Computed values

r2SCAN meta-GGA predicts that SnZr4N2S (space group No. 187) has a colour CIELAB (L*) of 79, a colour CIELAB (a*) of 1, a colour CIELAB (b*) of 2 and a colour CIELAB (C*) of 2.
r2SCAN meta-GGA predicts that Sn2GaAg (space group No. 123) has a colour CIELAB (L*) of 93, a colour CIELAB (a*) of -2, a colour CIELAB (b*) of 0.00 and a colour CIELAB (C*) of 2.
r2SCAN meta-GGA predicts that Cu2Pd3As (space group No. 65) has a colour CIELAB (L*) of 82, a colour CIELAB (a*) of 0.00, a colour CIELAB (b*) of 5 and a colour CIELAB (C*) of 5.
r2SCAN meta-GGA predicts that Pd4Ba2Ge3As (space group No. 115) has a colour CIELAB (L*) of 80, a colour CIELAB (a*) of -1, a colour CIELAB (b*) of 22 and a colour CIELAB (C*) of 23.